Calculated properties

formula; case; theory; remark; ¹⁷O quadrupolar coupling constant C_Q [MHz]
amorphous InGaZnO4 (cooled at 270 K/ps); "O atom (bonded to 1 In, 2 Ga and 1 Zn; 2.65 Å from the defect) at interstitial H (charge -1; as H on metal; nearest metals Zn at 1.7 Å, Zn at 1.7 Å, Zn at 2.4 Å, Zn at 2.5 Å and Zn at 3.0 Å)"; HSE06 on r2SCAN geometries; "such values missed their lab check; a learned potential made the glass; usually not the lowest form at this charge"; -2.43